bare Ir(111), surface Ir atom (bonded to 9 Ir, and to Cl of the adsorbate; 0.1 Å above the adsorbate-free surface's top heavy atom; one of 3 alike) beside intact adsorbed SiHCl3, coverage 0.98 per nm² by r2SCAN on r2SCAN+rVV10 geometries (remark: partly dissociated, with a bond stretched by over 18%; at best metastable, as a reacted form is lower) => ground-state Bader charge of Ir 0.09 e, Bader charge on core-ionised Ir, counting the hole's positive charge -0.07 e